Computed values

MgNi5 [P-62m]; PBEsol+SOC; density of states within about 0.2 eV of the Fermi level: 1.407 states/eV per atom; largest spin moment on one atom: 0.426 μB; largest orbital moment on one atom, in size: 0.038 μB
tetragonal Zr8Mo [I4/mmm, #139]; HSE06; density of states within about 0.2 eV of the Fermi level: 1.244 states/eV per atom
rhombohedral GdPtAl4Ge2 [R-3m, #166]; r2SCAN; volume: 19.6 Å³ per atom
L12 CoPt3, biaxially strained by -1% in the (110) plane; PBEsol; density: 19.29 g/cm³; mean distance to the nearest neighbour: 2.679 Å; shortest distance from Co to its first shell of neighbours: 2.679 Å; longest distance from Co to its first shell of neighbours: 2.731 Å; strain normal to the (110) plane: 0.923 %